Simulation summary

Cu4ZrO4 [P-1] by r2SCAN → formation energy -1.5 eV per atom
La8Be7AlGe4Si4 [P6_3mc] by r2SCAN → bulk modulus 81 GPa
Ga2SiTe5 [Cmc2_1] by r2SCAN+rVV10 → net magnetic moment 0.0 μB per atom
Ba2Sr4V3W3O18 [R-3] by r2SCANh → volume 13 Å³ per atom
Pt9Si [Cmcm] by r2SCAN → net magnetic moment 0.0 μB per atom
Rb2CuVO4 [C2/c] by r2SCAN → net magnetic moment 0.0 μB per atom
aluminum phosphate [P6_222] by r2SCAN → net magnetic moment 0.0 μB per atom
In11C20F17 [P1] by r2SCAN+rVV10 → volume 15 Å³ per atom
KNiCoTe2 [I-4m2] by r2SCAN+rVV10 → largest atomic moment 1.87 μB, magnetisation 0.00 T, size of the spin polarisation at Fermi level 0.00 %, lead of parallel spins over the best other order -12 meV per magnetic atom
TaGa2Ge2 [P4_2/m] by r2SCAN → volume 16 Å³ per atom
Ni2InGaO5 [P1] by r2SCAN+U → formation energy -1.7 eV per atom
TiWO4 [C2/m] by r2SCAN → shear modulus 109 GPa, Young's modulus 284 GPa
Zr5Pt3C [P63/mcm], (20-21) surface by r2SCAN → surface energy 2.0 J/m²
FeBi [P6_3/mmc] by r2SCAN+rVV10 → formation energy 0.4 eV per atom
Cu2Co3SnS8 [R-3m] by r2SCAN+rVV10 → net magnetic moment 0.0 μB per atom
SrZrN2 [R-3m] by r2SCAN → formation energy -1.6 eV per atom